DFT results

- Ga₃Al₂N₃As₂ in R3m, #160: PET-OMAD-S (machine-learned potential) (remark: without LO-TO splitting) highest-frequency Γ mode without LO–TO splitting 691 cm^-1